DFT results

We ran WC on Pt₅SbSn [P4/mmm] and found that its average DOS within approximately ±0.2 eV of the Fermi level is 0.441 states/eV per atom.
We ran GGA-PBEsol on HfNTa₂ [P4/nmm] and found that its average DOS within approximately ±0.2 eV of the Fermi level is 0.641 states/eV per atom.
We ran AM05+SOC on IrIn2 [Fm-3m] and found that its average DOS within approximately ±0.2 eV of the Fermi level is 0.502 states/eV per atom and its mean Fermi velocity ⟨vF⟩ is 7.795 10⁵ m/s.
We ran rVV10 on HfSe₂SnTe₂ [C2/m] (-1% equibiaxial strain in (100)) and found that its average DOS within approximately ±0.2 eV of the Fermi level is 0.470 states/eV per atom, its E(ε) − E(0) is 1.304 meV atom⁻¹ and its average in-plane stress (tensile positive) is -0.650 GPa.
We ran AM05 on BaCaPtSr₂ [P4/mmm] and found that its average DOS within approximately ±0.2 eV of the Fermi level is 0.713 states/eV per atom.
We ran HSE06 hybrid DFT on Ca3AlN [Pm-3m] (on the lattice of Ca3GaN) and found that its average DOS within approximately ±0.2 eV of the Fermi level is 0.515 states/eV per atom.
We ran r2SCAN meta-GGA on Fe5Ga [C2/m] (+0.8% uniaxial strain along [010]) and found that its average DOS within approximately ±0.2 eV of the Fermi level is 0.488 states/eV per atom, its spin polarisation near the Fermi level is -22.93 %, its maximum site-projected spin moment is 2.731 μ_B, its E(ε) − E(0) is 0.596 meV atom⁻¹ and its σ_uniaxial (tensile > 0) is 1.946 GPa.
We ran optB88-vdW on FeMn₅ [P6̄2m] (shear strain of +2.25% between the [112̄0] and [11̄00] directions) and found that its average DOS within approximately ±0.2 eV of the Fermi level is 1.294 states/eV per atom.
When Pd₂Ta₃Zn [P4mm] (cell parameters taken from Zr₃Pd₂Zn) is calculated with r2SCAN+D3(BJ), the average DOS within approximately ±0.2 eV of the Fermi level is 0.682 states/eV per atom.
We ran HSE06 hybrid DFT on CoPtSe4 [P2/m] (-1.5% uniaxial strain along [010]) and found that its average DOS within approximately ±0.2 eV of the Fermi level is 0.241 states/eV per atom.
When CMo [Cmcm] (P = 8 GPa) is calculated with HSE06 hybrid DFT, the average DOS within approximately ±0.2 eV of the Fermi level is 0.365 states/eV per atom and the mean Fermi velocity ⟨vF⟩ is 7.472 10⁵ m/s.
We ran rVV10 on As5P3 [P3m1] (+3% uniaxial strain along [11-20]) and found that its average DOS within approximately ±0.2 eV of the Fermi level is 0.153 states/eV per atom, its E(ε) − E(0) is 6.468 meV atom⁻¹ and its σ_uniaxial (tensile > 0) is 2.671 GPa.